DFT results

| Crystal | Space group | Functional | Energy separation between the two highest valence bands [eV] |
|---|---|---|---|
| Na₂P₂Th | #164 | r2SCAN | 0.00 |